When the 193Ir Mössbauer spectrum of Ca3Ir (Cmcm) is calculated with r2SCAN+rVV10, the electric quadrupole splitting at the iridium nucleus is 0.96 mm/s, the Vzz(Ir) is 6.16 ×10²¹ V/m² and the Ir-site field-gradient asymmetry parameter is 0.23.
When Ag₅Au (Amm2) is calculated with r2SCAN meta-GGA, the Vzz(Au) is -5.41 ×10²¹ V/m², the Au-site field-gradient asymmetry parameter is 0.10, the abs(CQ) for Au is 71.6 MHz and the Au NQR frequency ν_NQR (highest line) is 35.8 MHz.
When calcium hydrogen difluoride (Fddd) (at 300 K) is calculated with r2SCAN meta-GGA, the phonon thermal conductivity along the a axis is 3.8 W/(m·K), the κL along b is 3.6 W/(m·K) and the κ_lat (c axis) is 2.1 W/(m·K).
We ran DD-RSH-CAM on the Cu vacancy (V_Cu) in stannite copper cadmium tin sulphide (I-42m) and found that its acceptor level (0/−1) above Ev is 0.82 eV and its acceptor level (0/−1) below Ec is 0.86 eV.